mBEEF gives ZnIn8 (space group I4/mmm) (remark: doubtful: it includes the strain energy of another functional's geometry) an energy of formation of 0.05 eV/atom.